formula & space group & system & functional & remark & result \\
\hline
RbKMg2H6 & P4/mmm & - & evGW0@r²SCAN & - & theoretical widest gap near the Fermi level 5.072 eV; theoretical gap between filled and empty levels 5.072 eV \\
rhombohedral Nb$_{3}$V$_{3}$Pt$_{2}$(10$\bar{1}$0) slab & R32 & 4.0 Å film & vdW-DF & - & density of states within about 0.2 eV of the Fermi level 1.143 states/eV per atom \\
rhombohedral HfGe$_{4}$SiN$_{8}$ & R3m & point defect V$_{\mathrm{Ge}}^{0}$ (6-fold site), 28-atom cell & DFT-PBEsol & doubtful: the moment doesn't fit the electron count, so bands are partly filled on this k-mesh & net spin moment of the cell 1.486 μB; largest spin moment on one atom 0.448 μB \\
tetragonal Sc$_{12}$In$_{3}$Sn & P4/mmm & - & DFT-HSE06 & doubtful: the average over energy may be far from the value at the Fermi level itself, and can even change the other way & density of states within about 0.4 eV of the Fermi level 1.268 states/eV per atom \\
La2Ni3MnGe4 & P-4m2 & - & DFT-r2SCAN & - & lattice constant a 4.194 Å; lattice constant c 10.06 Å \\
ZrTiGeSi3 & C2 & - & DFT-PBEsol & - & formation energy -0.61 eV per atom \\
orthorhombic InNiO$_{3}$ & Pnma & - & MACE-MPA-0 (machine-learned potential) & - & volume 10.6 Å³ per atom \\
Ni2Sn3 & - & (0001) film, about 12 Å thick, with In for the outermost Sn & HSE12s & doubtful & density of states within about 0.2 eV of the Fermi level 0.368 states/eV per atom \\
rhombohedral cesium hexachloroantimonate & R$\bar{3}$ & point defect V$_{\mathrm{Cl}}^{0}$, 32-atom cell & DFT-HSE06 & - & theoretical widest gap near the Fermi level 1.917 eV; theoretical gap between filled and empty levels 1.276 eV; net spin moment of the cell 1 μB; largest spin moment on one atom 0.270 μB \\
Fe2CoNi4 & I4/mmm & Ru substituting for Fe, 10% Ru & DFT-PBEsol & - & lattice constant a 2.465 Å; lattice constant c 24.48 Å; mean distance from the doped site to its 12 nearest neighbours 2.489 Å; change in volume per atom 0.383 % \\
tetragonal CoGa$_{4}$Al & I4/mcm & - & DFT (LDA) & - & density of states within about 0.4 eV of the Fermi level 0.389 states/eV per atom \\
rhombohedral Ca$_{3}$LaAl$_{8}$ & R3m & - & r²SCAN+SOC & - & density of states within about 0.4 eV of the Fermi level 0.485 states/eV per atom \\
hexagonal LaPdHg(10$\bar{1}$0) slab & P$\bar{6}$2m & 6.7 Å film & DFT-HSE06 & doubtful: it includes the strain energy of another functional's geometry & surface energy 1.08 J/m² \\
tetragonal Mg$_{4}$AgGa$_{5}$(110) slab & P4/mmm & 8.4 Å film & DFT-HSE06 & - & density of states within about 0.2 eV of the Fermi level 0.336 states/eV per atom \\
Nb3WMo2 & Cm & - & r²SCAN+SOC & - & theoretical band gap 0.00 eV \\
Sc6Ga2N & Fm-3m & (111) surface, 20.1 Å film & HSEsol & doubtful: it includes the strain energy of another functional's geometry & surface energy 1.39 J/m² \\